Calculated properties

1. thermal ALD of Ir on Ir(100) from Ir(hfac)(CO)2, then O2, then H2, doses: 10 Pa for 2 s then 100 Pa for 10 s then 100 Pa for 10 s, with 5 s purges, hfac: hexafluoroacetylacetonate: a mean-field microkinetic model on optB88-vdW//rev-vdW-DF2 (worse than guessing on published processes) (remark: this model missed its lab check; the model has no sink for the precursor's carbon, so any that stays limits growth; no sign that the precursor is stable; near this end, the outcome rests on a by-product's vapour pressure, which is very unsure; near this end, the cycles swing, perhaps falsely, and their mean is taken) maximum deposition temperature within the ALD window, scanned from 50 to 400 °C 400 °C
2. aqueous [Y(H3SiO4)2(H2O)6]⁺, dodecahedral, singlet, ligand bound by 2 O, protonated at O ×6; ligand, in any protonation state: silicate: B3LYP-D4/C-PCM with no outer waters Y–O(ligand) distance 2.213 angstrom, shortest Y–OH2 bond length 2.441 angstrom, longest Y–O(aqua) distance 2.530 angstrom
3. pristine aluminum (111) substrate, surface Al atom (bonded to H and 9 Al; level with the adsorbate-free surface's top heavy atom) beside the adsorbed product of the step OMe* → H2C=O* + H* (earlier: OMe is adsorbed alone), θ = 0.91 nm⁻²: PBEsol ΔSCF on r2SCAN+rVV10 geometries (remark: its lab check passed, but had no case like this; the product may have lower forms) EB(Al 2p3/2) (EF = 0, calibrated to one experimental line) 72.78 eV, Al 2p3/2 binding energy shift relative to the substrate peak 0.14 eV
4. HfO2 (space group #29), defect pair of a C dopant on an O site and a Si dopant on a Hf site, charge +1, spin 1/2, on the O site with 4 Hf at a mean 2.18 Å, about C1 symmetry, nucleus: C with 1 O at 1.43 Å, 1 Si at 1.85 Å and 2 Hf at 2.35 to 2.82 Å, part of the defect and with the most spin: HSE06 hybrid DFT (remark: the electron may be partly the host's own) A_iso(¹³C) 91.4 MHz, dipolar ¹³C hyperfine coupling constant T (A∥ = a_iso + 2T) 69.0 MHz, net spin within the atom's Voronoi cell 0.725 electrons, l = 0 projected spin population in the atom's PAW sphere 0.026 electrons, site-projected net spin of p character (PAW sphere) 0.369 electrons